Simulation summary

polar o-HfO2 co-doped on the cation sublattice with La (12.5%) and Ta (12.5%) (unstressed, disorder represented by a single Hf24La4Ta4O64 quasirandom cell) was studied in DFT-PBEsol (remark: the polar phase is strongly distorted), where its one third of the trace of the static dielectric tensor at fixed strain equals 32.4, its κ along the long axis a (static, fixed strain) equals 22.6, its static dielectric tensor component ε_22 at constant strain equals 33.1 and its static relative permittivity ε_r along the polar c-axis at constant strain equals 41.3.

The reaction Al* + 3 F* + 3 H(Me2amd)(g) → Al vacancy + Al(Me2amd)3(g) + 3 HF(g) (Me2amd = N,N'-dimethylacetamidinate) at a top Al atom (originally bonded to 4 F and 2 O) on glassy AlOF (reconstructed surface, 1.39 nm² cell) was studied in rev-vdW-DF2//r2SCAN+rVV10 (remark: r2SCAN+rVV10 missed its lab check on which materials etch; one site of one small amorphous model), where its energy of the overall reaction per atom removed equals 5.59 eV.

A silver substitutional on gallium (AgGa) in hexagonal GaN (q = -2, defect density 1×10²⁰ cm⁻³, without phonon-carrier scattering) was studied in HSE06 (partly with r2SCAN force constants) + T-matrix and Boltzmann transport (remark: the same calculation in r2SCAN missed its lab check on dopants that give free carriers), where its average mass-only phonon-defect scattering rate at 1 THz equals 0.014 ns⁻¹, its average mass-only phonon-defect scattering rate at 1.5 THz equals 0.075 ns⁻¹, its average mass-only phonon-defect scattering rate at 2 THz equals 0.27 ns⁻¹, its average mass-only phonon-defect scattering rate at 3 THz equals 2.3 ns⁻¹, its average mass-only phonon-defect scattering rate at 4 THz equals 20 ns⁻¹ and its average mass-only phonon-defect scattering rate at 6 THz equals 18 ns⁻¹.

A vacancy of Zn next to interstitial H in wurtzite ZnO (P63mc) (charge +1, spin 1, about Cs symmetry, nucleus: Zn with 4 O at 1.94 to 2.01 Å, 2.01 Å from the atom with the most spin, mean of 2 alike, the higher in isotropic coupling's size of 2 such) was studied in DFT-HSE06, where its C_Q(⁶⁷Zn) equals 17.9 MHz, its nuclear quadrupole coupling asymmetry η equals 0.26, its Voronoi spin population of the atom equals 0.005 electrons, its net s-electron spin within the atom's projector augmented-wave sphere equals -0.005 electrons, its p-projected spin magnetization within the atom's PAW sphere equals -0.006 electrons and its d-orbital spin population in the atom's PAW sphere equals 0.017 electrons.

The reaction [C2H5O]* + MoO2Cl2 → Cl* + [C2H5O]MoO2Cl at a full inhibitor layer of ethanol (bound by EtOH + OH* → C2H5O* + H2O; 3.4 per nm²) on amorphous SiO2 with 4.1 OH per nm² (1.45 nm² cell, gas at 10 Pa) was studied in transition-state theory on optB88-vdW//r2SCAN+rVV10 (remark: not checked against measurements; an unconfirmed saddle; one patch of a glass that a learned potential made; the slab has a lower form; with estimated vibrations), where its Arrhenius activation energy of the reaction from the adsorbed state at 400 °C equals 1.10 eV, its log10 of the first-order rate constant for reaction of the adsorbed species, in s⁻¹, at 400 °C equals 3.3, its log10(k_−1/s⁻¹) for the reverse step at 400 °C equals 9.4 and its log10 of the reactive sticking probability at 400 °C equals -8.8.

Within r2SCAN on r2SCAN+rVV10 geometries, one H2 molecule in amorphous Al2O3 (at one cell's bottleneck, in a ring of 5 Al and 5 O atoms, centred 1.83 Å from the nearest atom of the undisturbed glass, closest contact H to O 1.95 Å) (remark: not checked against measurements; a learned potential made the glass) is found to have an overall permeation barrier along the optimal minimum-energy path (MEP) through the glass, referenced to the isolated gas species of 2.01 eV and a migration barrier from the lowest-energy site to the highest saddle point on the most favorable path through the glass of 1.72 eV.

Within transition-state theory on r2SCAN+rVV10, H2O adsorbed on a full inhibitor layer of butanal (bound by butanal → C4H7O* + ½ H2; 4.0 per nm²) on clean W(110) (slab cell with a surface area of 1.48 nm²) (remark: this method missed its lab check on layers' densities and losses) is found to have an Arrhenius E_a for molecular desorption at 250 °C of 0.71 eV, a log10 of the frequency factor for molecular desorption in s⁻¹ at 250 °C of 17.2, a log10 of the molecular desorption rate constant in s⁻¹ at 150 °C of 8.7, a log10 of the molecular desorption rate constant in s⁻¹ at 250 °C of 10.4, a log10 of the molecular desorption rate constant in s⁻¹ at 350 °C of 11.4 and a log10 of the molecular desorption rate constant in s⁻¹ at 450 °C of 12.2.

Within r2SCAN+rVV10, a freestanding (001)-oriented Hf0.5Zr0.5O2 thin film 4 cation layers thick, cut from the ferroelectric orthorhombic Pca2_1 phase (slab with 2 O replaced per side in a 26 Å² cell (2 F per replaced atom), c as the polar axis, Hf planes alternating with Zr planes, positive/negative faces defined as cut) (remark: not checked against measurements; the film left that phase as it relaxed, and what it became depends on the search) is found to have an ECoN in cation layer 1 (numbered from the positive face of the polarization) of 6.9, an ECoN in cation layer 2 (numbered from the positive face of the polarization) of 6.7, an ECoN in cation layer 3 (numbered from the positive face of the polarization) of 6.7 and an ECoN in cation layer 4 (numbered from the positive face of the polarization) of 6.9.

The etch step (*Si)2(*SiH)SiF + HF(g) + H2O(g) → (*Si)2SiF2 + *SiH2 + H2O(g) (HF breaking the Si-Si dimer bond, with H2O as the proton's relay) on (2×1) Si(100) with H on every dimer atom, one each (A = 1.18 nm² per surface cell) was studied in RPBE//r2SCAN+rVV10 (remark: not checked against measurements), where its E_coads of both molecules before reaction (negative if bound) equals -0.30 eV, its reaction energy ΔE = E(separated products) − E(separated reactants) equals -0.97 eV, its reaction energy before product desorption, relative to the separated reactants equals -0.90 eV and its reaction energy of the product desorption step equals -0.07 eV.

A Ga atom (bonded to 4 O; 3.18 Å from the defect) at an O vacancy (charge 0; the missing O was bonded to 1 Ga and 2 Zn; nearest metals Ga at 1.5 Å, Zn at 1.5 Å, Zn at 2.2 Å, Ga at 3.2 Å and Ga at 3.6 Å) in amorphous InGaZnO4 was studied in HSE06 on r2SCAN geometries (remark: such values missed their lab check; a learned potential made the glass), where its ⁷¹Ga QCC (C_Q) equals -27.6 MHz.

Within r2SCAN ΔSCF on HSE06 geometries, an O atom (bonded to 2 Si at 1.61 to 1.65 Å with an angle of 135°; 3.3 Å from the defect's centre; 0.5 Å into the amorphous SiO2 from the interface) at a Si dangling bond (backed by three Si, a centre of the Pb family) (charge 0; spin moment 1 μB; 1.0 Å into the Si from the interface) in a stack of SiO2 on Si(110) (remark: atoms' shifts narrowly missed their lab check; one small model of the interface; the mean of any spin-split line) is found to have an O 1s chemical shift from the average binding energy in the bulk-like region of the amorphous SiO2 in the absence of the defect of -1.02 eV.

gaseous SeCl3 (name: selenium trichloride) was studied in ωB97X-D3(BJ), where its minimum center–ligand bond length r(Se–Cl) equals 2.121 Å, its largest Se–Cl separation between centre and ligand equals 2.268 Å, its minimum Cl-Se-Cl angle equals 94 ° and its max. bond angle Cl-Se-Cl equals 146 °.

tetragonal (P42/nmc) ZrO2 with Sr on 3.12% of the cation sites and compensating vacancies on 1.56% of the O sites (clamped to the polar phase's (001) plane at -1% biaxial strain, in its own lowest orientation, one quasi-random Zr31SrO63 cell) was studied in r2SCAN+rVV10, where its theoretical density equals 6.066 g/cm3 and its effective polar phonon frequency equals 211 cm⁻¹.

oxygen vacancy near the Al2O3/GaN(0001) interface (4.7 Å into the amorphous Al2O3 from interface 2, the N face, (000-1), of GaN against Al2O3, total charge +1, reaction: H in the O vacancy → the vacancy + H on a nearby anion) was studied in DFT-HSE06 (remark: one path at one site in one model; not checked against measurements), where its energy barrier from the initial state to the transition state equals 3.15 eV, its activation energy for the reverse reaction, E_a,r equals 0.32 eV and its ΔE = E_final − E_initial equals 2.84 eV.

Within ωB97M-V//ωB97X-D3(BJ), gaseous AlMe2(OH) (name: hydroxodimethylaluminium) (remark: not checked against measurements; the ion is at best metastable) is found to have an adiabatic electron affinity E_ea of -0.23 eV and an anion VDE of 0.48 eV.

The reaction MoCl5 → MoCl5* (between the inhibitors) at a full inhibitor layer of butylphosphonic acid (bound by BuPO3H2 → PC4H10O3* + H*; 3.8 per nm²) on bare C54-TiSi2(001) slab (slab cell with a surface area of 1.57 nm²) was studied in rev-vdW-DF2//r2SCAN+rVV10 (remark: not checked against measurements; the slab has a lower form; the top may be a constrained point on the way into the layer), where its transition-state energy relative to the separated reactants equals -1.24 eV.

Within DFT-r2SCAN, ZrO2 + 6.25 at.% Si (cation basis), orthorhombic Pbca, antipolar (epitaxially strained to the (111) plane of the polar phase at -1% biaxial strain, in its own lowest-energy orientation, single Zr30Si2O64 SQS) (remark: not checked against measurements) is found to have a calculated E_gap (counting any defect levels) of 3.99 eV.

Within binary-encounter-Bethe (BEB) theory on Hartree-Fock orbitals with an ωB97M-V threshold, gaseous SiCl2(OSiH3) (name: dichloro(siloxo)silicon) (remark: not checked against measurements) is found to have a total ionisation cross section σ_ion for 70 eV electrons of 13.7 Å², a total ionisation cross section σ_ion for 100 eV electrons of 13.2 Å², a total ionisation cross section σ_ion for 200 eV electrons of 10.3 Å², a total ionisation cross section σ_ion for 500 eV electrons of 5.95 Å² and a total ionisation cross section σ_ion for 1000 eV electrons of 3.58 Å².

the reaction SiC* → C* + Si* on Si-terminated tetragonal WSi2(112) was studied in r2SCAN+rVV10//rev-vdW-DF2 (remark: not checked against measurements; the surface itself rearranges), where its energy of reaction with all species adsorbed separately equals 0.79 eV.

A neutral Sb atom on Si's site in 2×1-reconstructed, hydrogen-passivated silicon (001) surface under −3.0% epitaxial strain (lateral cell size 2.22 nm²) was studied in r2SCAN+rVV10 (remark: a state is metallic, and so sensitive to the k-mesh), where its Hirshfeld charge of the Sb atom (in the sixth atomic layer) equals 0.15 e and its Hirshfeld charge of the Sb atom (in the ninth atomic layer) equals 0.15 e.

Within HSE06 ΔSCF, a Si atom (bonded to 3 C at 1.84 to 1.86 Å; 2.1 Å from the defect's centre; 5.8 Å into the 4H-SiC from the interface at the Si face (0001) of 4H-SiC) at a C vacancy with 3 N in place of 3 Si beside it (charge +2; spin moment 1 μB; 3.7 Å into the 4H-SiC from the interface at the Si face (0001) of 4H-SiC) in a stack of SiO2 on the polar faces of 4H-SiC (remark: atoms' shifts narrowly missed their lab check; one small model of the interface; the mean of any spin-split line; includes a wider rearrangement of the stack; atoms move off their sites; the frozen core made Si's shifts 12% too large in test molecules) is found to have a Si 2p core-level shift relative to the mean binding energy inside defect-free 4H-SiC of 0.32 eV.

Within rev-vdW-DF2//r2SCAN+rVV10, adsorption structure of BH3 on bare, non-hydroxylated m-HfO2(-111) (molecularly adsorbed at 0.76 per nm²) (remark: not checked against measurements) is found to have an energy of adsorption from half an isolated B2H6 molecule of -1.14 eV.

Within rev-vdW-DF2, the reaction cyclo[CCHCHCHCH]* → CHCHCHCHC* on Ni/Si-terminated NiSi(010) (axes b < a < c) (remark: this method missed its lab check) is found to have an activation barrier relative to the adsorbed reactant of 1.40 eV.

monoclinic (P21/c) Hf0.5Zr0.5O2 with Ga on 3.12% of the cation sites and F on 1.56% of the anion sites (stress-free, one quasi-random Zr16Hf15GaO63F cell) was studied in r2SCAN+rVV10, where its ECN of Ga equals 5.4, its mean bond length around Ga equals 1.995 Å, its ECN of Hf equals 6.7, its mean bond length around Hf equals 2.126 Å, its ECN of Zr equals 6.7 and its mean bond length around Zr equals 2.138 Å.